{"formula": "CdSiBi2 (110) surface", "sg": "I-42d, No. 122", "case": "6.9 Å thick", "xc": "HSEsol", "computed band gap [eV]": 0.27}
{"formula": "SnPbRbCsCl6", "sg": "P2/m, No. 10", "xc": "DFT-PBEsol", "mean Cs–neighbor distance (8 nearest neighbors) [Å]": 3.650, "mean Rb–neighbor distance (8 nearest neighbors) [Å]": 3.631}
{"formula": "Al3CuNi (11-20) surface", "sg": "P3m1, No. 156", "case": "4.1 Å thick", "xc": "DFT (LDA)", "work function Φ [eV]": 4.84}
{"formula": "BeHg2Zn2Te5", "sg": "R3m", "case": "(11-20) surface, 8.8 Å film", "xc": "DFT-PBE", "computed band gap [eV]": 1.14}
{"formula": "hexagonal close-packed germanium (0001) surface", "case": "7.5 Å thick", "xc": "DFT (LDA)", "surface energy per unit area [J m⁻²]": 0.70, "observed": "Ge (Fd-3m): surface energy 1.06 J/m² ({111} implied)"}
{"formula": "GeSc2Te4", "sg": "I-4m2, No. 119", "xc": "DFT-PBEsol", "volume per atom [Å³/atom]": 27.8}
{"formula": "manganese monoantimonide (10-10) surface", "sg": "P63/mmc, No. 194", "case": "3.4 Å thick", "xc": "DFT-PBEsol", "surface energy per unit area [J m⁻²]": 0.95}
{"formula": "Al4CuIr", "sg": "I422, No. 97", "xc": "DFT-PBE", "electronic DOS in a window of about ±0.4 eV centered on the Fermi energy [states/eV per atom]": 0.413}
{"formula": "FeB-type hafnium monosilicide", "xc": "AM05", "remark": "doubtful: it includes the strain energy of another functional's geometry", "formation energy from the elements [eV per atom]": -0.93, "observed": "formation enthalpy -142.26 kJ/mol"}
{"formula": "Al2ScYN4", "sg": "P2/m, No. 10", "case": "Zn-on-Al substitution (site 1 of 2), on 1 of 8 sublattice sites", "xc": "DFT (LDA)", "energy of substitution [eV]": 3.61}
{"formula": "PdRuGe2 (100) surface", "sg": "P21, No. 4", "case": "9.7 Å thick", "xc": "DFT-PBEsol", "electronic DOS in a window of about ±0.2 eV centered on the Fermi energy [states/eV per atom]": 0.336}
{"formula": "ordered Hg0.4Zn0.6S (11-20) surface", "sg": "R3m, No. 160", "case": "3.9 Å thick", "xc": "DFT-r2SCAN", "computed band gap [eV]": 2.30}